Computed values

Compound, Space group, Case, Method, Remark, 600 K Seebeck coefficient when doped to 1e+18 carriers per cubic centimeter [uV/K], 600 K Seebeck coefficient when doped to 1e+19 carriers per cubic centimeter [uV/K], 600 K Seebeck coefficient when doped to 1e+20 carriers per cubic centimeter [uV/K], 600 K Seebeck coefficient when doped to 1e+21 carriers per cubic centimeter [uV/K]
RbBiSiS4, "P2_1/c, monoclinic", holes, HSE06 + SOC, -, 738, 540, 342, 147
In3GeO6, Cmc21, electrons, HSE06 + SOC, -, -2, -2, -2, 0
ZrCuSiP, P4/nmm, holes, r2SCAN + SOC, "The undoped crystal's own electrons and holes change the coefficient by 10 μV/K or more up to 10²¹ per cm³ at 300 K, up to 10²¹ at 600 K and up to 10²¹ at 900 K, and the second set's often at heavier doping and lower temperature too. Those values, of which some even have their sign reversed, hang on the overlap, and on giving electrons and holes the same relaxation time. r2SCAN can close a real gap. HSE06 gives these bands no gap", -14, -14, -14, -14
K4PbF6, "R-3c, rhombohedral", holes, HSE06 + SOC, "The holes are so heavy that they may hop rather than move in bands, which the calculation assumes", 796, 598, 399, 199